Task: estimate the HSE06 result for cubic spinel Zn2GeO4 (Fd-3m).
Answer: calculated VBM–CBM gap 3.4 eV
When Zn2GeO4 (willemite, R-3) is measured, the band gap is 4.6 eV.